r2SCAN with independent particles and G0W0's gap, where absorption reaches 1 per μm run on InZrCl4F (C2/m, monoclinic), gap: G0W0, wavelength: 230, thickness: 500 (remark: by direct transitions alone, 0.46 eV above the indirect gap) finished: absorption onset (α = 1 μm⁻¹) = 5.10 eV